When Al₂PSb in P-4m2 (at 4 GPa) is calculated with PET-OMAD-S+D3(BJ) (machine-learned potential), the average lattice thermal conductivity at 300 K is 22.16 W m-1 K-1, the in-plane (⊥ c) lattice thermal conductivity at 300 K is 23.88 W m-1 K-1, the κL along the c axis at 300 K is 18.73 W m-1 K-1 and the average lattice thermal conductivity of the isotopically pure crystal at 300 K is 22.43 W m-1 K-1.